Calculations on the (112̄0) surface of CaNbO₃ (calcium niobium oxide) (#161) (8.3 Å film) with r2SCAN meta-GGA yield a WF of 3.02 eV.

With DFT-LDA, we obtain for Zn substituting for Co in CsCl-type CoSi (Pm-3m) (12.5% Zn) a density of electronic states g(E) within roughly 0.4 eV on either side of the Fermi level of 0.764 states/eV per atom, a net μ_spin per cell of 0.000 μB and a maximum site-projected spin moment of 0.000 μB.

Calculations on the (101̄0) surface of Sc₄RhAu₂Ag intermetallic (#166) (6.8 Å film) with HISS yield a WF of 3.40 eV.

Calculations on the (101̄0) surface of Mg₃Ir₂RhIn₃ intermetallic (#189) (13.2 Å film) with DFT (PBEsol) yield a WF of 4.17 eV.

With DFT (PBEsol), we obtain for a (100) film of LaTaGe (about 8 Å thick (on the ordered crystal's own axes), with Ce for the outermost La) a spin polarization near the Fermi level of 55.16 % and a maximum site-projected spin moment of 0.863 μB.

Calculations on the (101̄0) surface of BaCu₂Si (barium copper silicide) (#194) (10.7 Å film) with r2SCAN meta-GGA yield a surface formation energy of 1.09 J m⁻².

With r²SCAN+SOC, we obtain for the (100) surface of TaPd3 (P21/m) (9.5 Å film) a WF of 4.79 eV.

Calculations on the Al_Zn defect (site 4 of 7) in CdZn₇S₈ (cadmium zinc sulfide) (#6) (1 in 14) with DFT (PBEsol) yield a calculated width of the largest electronic gap close to EF of 1.779 eV and a calculated energy separation between the highest filled and lowest empty states of 0.000 eV.

With HSE06 hybrid DFT, we obtain for Sn substituting for P (site 2 of 5) in Ga5AlP5Sb (Pmm2) (1 in 20) (remark: doubtful: the run may have ended in a false, metastable or unconverged electronic or spin state) a calculated width of the largest electronic gap close to EF of 0.760 eV, a net μ_spin per cell of 0.000 μB and a maximum site-projected spin moment of 0.102 μB.

With SCAN0, we obtain for BaRa2Al3Si3H3 (R3) an optical absorption threshold at 10 per micron of 2.445 eV, an optical reflectivity at a wavelength of 589 nm of 32.74 %, a refractive index at 589 nm of 3.675, an extinction coefficient k at 589 nm of 0.001, a refractive index at 193 nm of 1.314 and an extinction coefficient k at 193 nm of 2.201.

With r²SCAN+rVV10, we obtain for a sheet of PtSn2V2Se10 (Cm) (1 layer) (remark: not the ground state) a formation energy from the elements of -0.47 eV atom⁻¹.

Calculations on the (110) surface of TaPdZn2 (P4/mmm) (10.1 Å film) with SevenNet-0 (machine-learned potential) yield a surface formation energy of 1.63 J m⁻².

Calculations on a (001) slab of Pt₆Ni₂Al intermetallic (about 8 Å thick (on the ordered crystal's own axes), with Ir for the outermost Pt) with HSE06 hybrid DFT yield a density of electronic states g(E) within roughly 0.2 eV on either side of the Fermi level of 0.449 states/eV per atom, a spin polarization near the Fermi level of -16.21 % and a maximum site-projected spin moment of 1.281 μB.

With PBEsol+SOC, we obtain for the Pt_Ag defect (10-fold site) in SrAgO₂ (strontium silver oxide) (#12) (1 in 6) a net μ_spin per cell of 0.917 μB, a maximum site-projected spin moment of 0.450 μB and a maximum absolute m_orb over all atomic sites of 0.376 μB.

Calculations on Zr₅Ni₂ intermetallic (#15) with HSE06 hybrid DFT yield a calculated electronic band gap of 0.00 eV.

With r2SCAN meta-GGA, we obtain for the (010) surface of MgCdZnTe₃ (magnesium cadmium zinc telluride) (#8) (6.7 Å film) an ionization potential (IP) of 5.64 eV.

Calculations on the S_N defect (next to 4 Al, 1 Mo and 1 Zr) in ZrAlMoN₃ (zirconium aluminum molybdenum nitride) (#107) (16.7% S) with r2SCAN meta-GGA yield an a-axis length of 3.145 angstrom, a c lattice constant of 13.52 angstrom, an average distance from the dopant site to its 6 nearest neighbors of 2.317 angstrom and a relative change in mean atomic volume of 8.564 %.

With r2SCAN meta-GGA, we obtain for the As_Sb defect in In₄P₃Sb (#38) (1 in 4) a substitution energy of -0.53 eV.

Calculations on the Ir_Rh defect (site 3 of 3) in Y₄Rh₃Pd intermetallic (#123) (1 in 12) with r2SCAN meta-GGA yield an a-axis length of 4.840 angstrom, a c lattice constant of 6.929 angstrom, an average distance from the dopant site to its 8 nearest neighbors of 2.954 angstrom and a relative change in mean atomic volume of -0.008 %.

With DFT (PBEsol), we obtain for the Cd_Bi defect in Ba₂Au₇Bi intermetallic (#115) (1 in 4) a substitution energy of -0.01 eV.

Calculations on the v_N (q = 0) defect (3-fold site) in LaZn₃N₃ (lanthanum zinc nitride) (#194) (42-atom cell, from the pure elements) with SevenNet-0 (machine-learned potential) yield a formation energy of 1.60 eV.

Calculations on an ultrathin sheet of niobium disulfide (#160) (1 layer) with vdW-DF2 yield a formation energy from the elements of -1.14 eV atom⁻¹.

Calculations on the (001) surface of Pt₂Cu intermetallic (#139) (11.2 Å film) with r²SCAN+SOC yield a WF of 5.72 eV.

Calculations on C substituting for P (site 4 of 4) in In2Ga3P4Sb (Cm) (1 in 12) with WC yield a calculated energy separation between the highest filled and lowest empty states of 0.000 eV.

With SevenNet-l3i5+D3(BJ) (machine-learned potential), we obtain for Ca₄BiSb₃Se₈F₄ (#107) a transverse wave speed cT in a polycrystalline solid of 1.914 km/s and a Debye temperature from elastic constants of 226.9 K.

With DFT-LDA, we obtain for the (11-20) surface of Ca2Mg6Y (P6/mmm) (13.6 Å film) a WF of 3.68 eV.

With rev-vdW-DF2, we obtain for an ultrathin sheet of HgTlF₆ (mercury thallium fluoride) (#2) (2 layers) a cleaving energy of 0.44 J m⁻².

Calculations on AgZnGaSe₃ (silver zinc gallium selenide) (#8) with DFT (PBEsol) yield a density of electronic states g(E) within roughly 0.4 eV on either side of the Fermi level of 0.054 states/eV per atom.

With r2SCAN meta-GGA, we obtain for the Sb_Se defect in Ba₃InSe₄Br (#69) (1 in 16) a calculated energy separation between the highest filled and lowest empty states of 0.832 eV.

With mBEEF, we obtain for Ag₂CuSbS₄ (#121) a density of electronic states g(E) within roughly 0.4 eV on either side of the Fermi level of 0.179 states/eV per atom.

With PET-OMat-S (machine-learned potential), we obtain for the Ba_Sr defect in strontium disilicide (#166) (1 in 8) a substitution energy of 0.22 eV.

Calculations on a neutral Ag interstitial in CaAu4Ag2 (I4/mmm) (28-atom cell) with TM yield a density of electronic states g(E) within roughly 0.4 eV on either side of the Fermi level of 0.305 states/eV per atom.